When ScPtCd in No. 189 is calculated with DFT-r2SCAN, the incompressibility is 112 GPa.
When La₃Si₄ in No. 71 is calculated with DFT-r2SCAN, the incompressibility is 78 GPa.
We ran DFT-r2SCAN on Rh₂Be₂Zn in No. 127 and found that its incompressibility is 195 GPa.
We ran DFT-r2SCAN on Rb₂AgPS₄ in No. 2 and found that its incompressibility is 19 GPa.
We ran DFT-r2SCAN on Ca3Pd4Ge4 in Immm and found that its incompressibility is 84 GPa.
When Ba₂Zn₃Ge₅ in No. 115 is calculated with DFT-r2SCAN, the incompressibility is 58 GPa.
When ScTa₄C₄ in No. 87 is calculated with DFT-r2SCAN, the incompressibility is 246 GPa.
When Zr2Pd3Cu in P4mm is calculated with DFT-r2SCAN, the incompressibility is 158 GPa.
When Y₂RhGa₃ in No. 8 is calculated with r²SCAN+rVV10, the incompressibility is 97 GPa.
We ran r²SCAN+rVV10 on Sc₅GeTe₄ in No. 166 and found that its incompressibility is 72 GPa.
We ran DFT-r2SCAN on Sc₇W₁₂MoO₄₈ in No. 1 and found that its incompressibility is 37 GPa.
We ran r²SCAN+rVV10 on PtSnSe in P213 and found that its incompressibility is 122 GPa.